Calculated properties

AsS₃Sc₆ (C2/m)
functional: DFT-r2SCAN
bulk modulus B0: 80 GPa

Fe₆Ge₆Mg (P6/mmm)
functional: DFT-r2SCAN
shear modulus: 75 GPa
elastic modulus (E): 187 GPa

Cu₃O₈Ta₂ (P-1)
functional: DFT-r2SCAN
maximum local magnetic moment: 0.68 μB
μ_0M_s: 0.00 T
energy change from FM to the most stable non-FM ordering: -9 meV per magnetic atom

C₂HfZr₂ (C2/m), spin-orbit: if heavy
functional: the bands' velocities (r2SCAN, with PBEsol's spin-orbit correction)
unscreened free-carrier plasma energy (r2SCAN meta-GGA, any SOC correction included): 3.54 eV

gamma-Ca2SiO4 (Pnma)
functional: DFT-HSE06
remark: without LO-TO splitting
ω_max(Γ): 939 cm^-1

rhombohedral BiAlO3 (R3c)
functional: an optimally tuned hybrid (PBE-based)
tuned short-range exact-exchange admixture: 23.6 %
spread Ω of the Wannier function used in the optimal tuning: 1.67 Å²

C₂Li₂ (Immm)
functional: r2SCAN+rVV10
ρ: 1.36 g/cm³
ΔE vs. competing phases: 20 meV atom⁻¹
cohesive energy (E_coh): 4.73 eV/atom
measured: density = 1.3 g/cm³ (orthorhombic)

InSbSe₄ (P2/m), temperature: 900, bands: hse06
functional: Boltzmann transport with scattering in proportion to the density of states (r2SCAN's bands fitted to HSE06's, with spin-orbit coupling)
thermopower of the undoped material at 900 K with DOS-proportional scattering: -133 uV/K

As₃PSn₂Zn₂ (C2), (40-1) slab
functional: r2SCAN+rVV10
remark: may be polar
surface energy σ: 0.93 J/m2

PtSSn (P2₁3)
functional: PBEsol, with HSE06's band energies
ρ_acoustic/ρ_total for holes, to the nearest 5%: 5 %
momentum relaxation time τm for holes: 65 fs
full-matrix-element hole mobility along the axis where it is largest: 320 cm²/(V s)
magnitude of the Seebeck coefficient at a hole concentration of 10¹⁸ cm⁻³ in that model: 480 uV/K
m*_DOS,h (HSE06 bands): 1.25 m_e
p-type weighted mobility μp(md*/m0)^(3/2): 450 cm²/(V s)

ErP₃Zn₃ (P6₃/mmc)
functional: DFT-r2SCAN
formation enthalpy: -0.75 eV/atom

CaSe₄Y₃ (I4/mmm)
functional: r2SCAN+rVV10, from the optical spectrum
Drude plasma energy ħω_p: 4.97 eV

melilite-type CoK₂O₇V₂
functional: Boltzmann equation in r2SCAN+U
relative contribution of phonon coherences to the lattice thermal conductivity at 300 K (BTE, r2SCAN+U): 37.86 %
mean fractional linewidth ⟨Γ/ω⟩ at T = 300 K from the r2SCAN+U phonon Boltzmann equation: 6.61 %

NaS₂Sc (R-3m)
functional: DFT-r2SCAN
ρ: 2.73 g/cm³
ΔE vs. competing phases: -168 meV atom⁻¹
cohesive energy (E_coh): 4.77 eV/atom

Ac3Cu2Ge4 (C2/m)
functional: DFT-r2SCAN
formation enthalpy: -0.75 eV/atom

Ag2MgSiS4 (I-42m)
functional: DFT-r2SCAN
bulk modulus B0: 64 GPa